r2SCAN meta-GGA predicts that VFe5Al4 [P4/mmm] has a net magnetic moment μ of 0.23 Bohr magnetons per atom.

optB88-vdW gives PdTa2Te5Se [Cm] a N(E) within ~0.2 eV of EF of 0.219 states/eV per atom.